PBEsol on HSE06 geometries predicts that a silicon substitutional on hafnium in HZO (space group Pc) (polar orthorhombic phase, Hf and Zr in alternate (001) planes, charge -1, spin 1/2, about C1 symmetry, nucleus: O with 1 Si at 1.69 Å and 2 Zr at 2.09 to 2.27 Å, 1.69 Å from the atom with the most spin) has an isotropic ¹⁷O hyperfine constant A_iso of -33.3 MHz, an anisotropic part b of the ¹⁷O hyperfine interaction (A∥ = a_iso + 2b) of -6.06 MHz, an e²qQ/h for ¹⁷O of -3.17 MHz and a site spin magnetisation (Voronoi-cell integration) of 0.040 electrons.
ωB97X-D3(BJ) gives gaseous GeF4(OH2) (name: aquatetrafluorogermanium) a zero point energy (ZPE) of 0.957 eV, a lowest vibrational frequency in the harmonic approximation of 100 cm⁻¹ and a highest harmonic frequency ω_max of 3906 cm⁻¹.
CCSD(T)//PBE0-D3(BJ) gives the gas-phase reaction CH3CH2I → C2H5 + I a reaction enthalpy ΔrH at T = 298 K of 231.8 kJ mol⁻¹.
r2SCAN+rVV10 gives the ligand transfer F* + Si(CH3)4 → CH3* + SiF(CH3)3, which hands CH3 to a top Sc atom (originally bonded to 5 F) on (100) ScF3 at the fivefold site (1.62 nm² cell) (remark: this method missed its lab check on barriers) an activation barrier relative to the adsorbed state of 1.82 eV, an energy of the transition state relative to the isolated reactants of 0.97 eV and a reverse reaction barrier with the products still adsorbed of 0.88 eV.
rev-vdW-DF2 gives the reaction cyclo[CH(O)CHCHCHCH]* → cyclo[CCHCH(O)CHCH]* + H* on W(110) a C–H distance in the transition state, breaking bond of 1.58 Å, an imaginary frequency of the transition state (magnitude, rigid slab) of 1103 cm⁻¹, a net adsorbate charge at the transition state from Bader analysis of -1.97 e and a zero-point energy contribution to the forward activation barrier of -0.16 eV.
PBEsol ΔSCF on r2SCAN+rVV10 geometries gives a C atom (in C2H8NSi; bonded to 2 H, N and C) of the adsorbed product of the step O-SiH2(NEt2)* → O-SiH2(NHEt)* + CH2=CH2 (earlier: SiH2(NEt2)2 binds at O-H and loses NEt2 as HNEt2) on (101) surface of α-cristobalite SiO2 with a single-silanol density of 4.9 nm⁻² (coverage 0.61 per nm²) (remark: its lab check passed, but had no case like this; the product may have lower forms) a C 1s BE (vs. E_vac of the adsorbate-free surface, one-point calibration to experiment) of 291.69 eV.
RPBE on rescaled rev-vdW-DF2 geometries gives B/TaSi2(10-12) (Si-terminated surface) (1.0 B atoms/nm², most stable site) (remark: the same calculation in rev-vdW-DF2 missed its lab check on pure metals) an adsorption energy of B relative to gas-phase BH3 − 3/2 H2 (negative = exothermic) of -0.72 eV.
DD-r2SCAN gives a complex of an interstitial hydrogen atom and an interstitial fluorine atom in monoclinic hafnium oxide (space group P2_1/c) (net spin 1 μB at charge +1 and 0 μB at charge 0) a mass-weighted atomic displacement between the relaxed +1 and 0 charge states of 3.69 amu^½ Å and a largest atom displacement on changing charge state, +1/0 of 0.30 Å.
transition-state theory on HSE06-D3(BJ)//r2SCAN+rVV10 predicts that MoCl5 adsorbed on a full inhibitor layer of ethanol (bound by EtOH + OH* → C2H5O* + H2O; 5.6 per nm²) on Cu2O(100) with 5.6 bridging OH per nm² (a model of copper's native oxide) (1.43 nm² cell, gas at 10 Pa) (remark: not checked against measurements; its electronic state is in doubt; the adsorbed precursor is ionized, so this holds only at about one per cell; with estimated vibrations) has a log10 θeq of the intact molecule at 400 °C, neglecting reactions of -7.5.
HSE06 ΔSCF on r2SCAN geometries predicts that a complex of an oxygen substitutional on nitrogen and a magnesium substitutional on aluminum in aluminum nitride (charge 0, atom: Mg with 3 N at 2.00 to 2.03 Å and 1 O at 2.08 Å, part of the defect) (remark: such values missed their lab check, which had only other elements; the frozen core may make Mg's shifts 10 to 20% too large) has a Mg 2p BE shift referenced to the magnesium-on-aluminum defect with charge -1 of 1.20 eV.
r2SCAN+rVV10//rev-vdW-DF2 predicts that the elementary step CpH* → (Cp)* + H* over Mo(111) (remark: the same calculation in rev-vdW-DF2 missed its lab check) has an Ea from the adsorbed reactant of 0.45 eV and a transition-state energy referenced to the vapor-phase reactant of -2.14 eV.
transition-state theory on ωB97M-V//r2SCAN+rVV10 gives the reaction O-H* + Ru(EtCp)2 → O-Ru(EtCp)* + EtCpH (Ru(EtCp)2 = bis(ethylcyclopentadienyl)ruthenium) at a full inhibitor layer of acetylacetone (enol) (bound by Hacac + OH* → C5H7O2* + H2O; 3.6 per nm²), less one molecule per cell, on amorphous Al2O3 with 7.2 OH per nm² (1.11 nm² cell, gas at 10 Pa) (remark: not checked against measurements; an unconfirmed saddle; one patch of a glass that a learned potential made; the slab has a lower form; with estimated vibrations) an Ea(from adsorbed state, 250 °C) in the Arrhenius rate law of 2.99 eV, a log10(k/s⁻¹) from the adsorbed state at 250 °C of -16.9, a log kb (base 10, backward reaction, s⁻¹) at 250 °C of 11.2 and a log10 of the reaction probability at 250 °C of -27.9.